r²SCAN on HSE06 geometries predicts that a zirconium vacancy in monoclinic ZrO₂ (charge -1, spin 1/2, about C1 symmetry, nucleus: Zr with 7 O at 2.04 to 2.39 Å, 3.34 Å from the atom with the most spin) (remark: the state is in doubt; the isotropic part is numerically unsure by about 3 MHz; the isotropic part lacks core polarization; in a test radical the isotropic part was over 25% off the all-electron value) has a ⁹¹Zr isotropic hyperfine coupling constant of 2.96 MHz.